* InAlSb₂ in P3m1, #156: LDA volume 31 Å³/atom
* Cd₂ZnS₂Se in Imm2, #44: PBE calculated band gap 1.2 eV
* Ni2Cu3Al2 in R3m, -3% biaxial strain in the (0001) plane, other dimensions held: PBEsol (remark: doubtful) mean in-plane stress, positive in tension -12.77 GPa
* blue gold (AuIn₂): LDA density of states within about 0.2 eV of the Fermi level 0.339 states/eV per atom, mean Fermi velocity 11.48 10⁵ m/s, shear modulus (Hill average) 22.83 GPa, Young's modulus (Hill average) 62.51 GPa, elastic constant C11 104.5 GPa, elastic constant C12 66.95 GPa
* HfTiSi2O8 in Pmmm: PBE (remark: doubtful: it includes the strain energy of another functional's geometry) formation energy -2.7 eV/atom
* Mg₂ZnO₃ in P3̄m1, #164, +2% biaxial strain in the (0001) plane: PET-OMat-S (machine-learned potential) volume 10 Å³/atom
* Ga₂PAs in P3m1, #156, on the lattice of In2PAs: GFN1-xTB (tight binding) shear modulus (Hill average) 26.15 GPa, Young's modulus (Hill average) 59.69 GPa, elastic constant C11 65.90 GPa, elastic constant C12 12.23 GPa, elastic constant C13 6.73 GPa, elastic constant C33 66.66 GPa
* In₄As₃P in P4̄3m, #215, +0.8% biaxial strain in the (001) plane: PBE lowest optical phonon at the zone centre (negative if imaginary) 50.96 cm⁻¹
* Ta₃Al₃C₅ in P6₃/mmc, #194: PET-MAD-S 1.6 (machine-learned potential) volume 11 Å³/atom
* Sb2SSeTe in R3m, -1.5% biaxial strain in the (0001) plane: r2SCAN+rVV10 calculated band gap 0.6 eV
* HfSi₂GeO₈ in P1̄, #2: MACE-MPA-0 (machine-learned potential) shear modulus (Hill average) 144.0 GPa, Young's modulus (Hill average) 360.0 GPa, Poisson's ratio (Hill average) 0.250, longitudinal speed of sound in a polycrystal 8.230 km/s, transverse speed of sound in a polycrystal 4.751 km/s, elastic Debye temperature 743.0 K
* HgZn₄S₃Se₂ in R3m, #160: PBE elastic constant C13 42.07 GPa, elastic constant C33 115.6 GPa, elastic constant C44 14.98 GPa, Poisson's ratio (Hill average) 0.354, longitudinal speed of sound in a polycrystal 4.176 km/s, transverse speed of sound in a polycrystal 1.985 km/s
* Au₅Cu₃Sn₈ in P3̄m1, #164: r2SCAN density of states within about 0.4 eV of the Fermi level 0.329 states/eV per atom
* In₂BPAs₂ in I4̄m2, #119: PET-OMat-S+D3(BJ) (machine-learned potential) formation energy 0.1 eV/atom
* In2Ga3AlN6 in Pm, -0.75% biaxial strain in the (001) plane: mBJ calculated band gap 1.5 eV
* Pt₃Se₄Te₂ in P3m1, #156, +2% biaxial strain in the (0001) plane, other dimensions held: r2SCAN+rVV10 density of states within about 0.2 eV of the Fermi level 0.295 states/eV per atom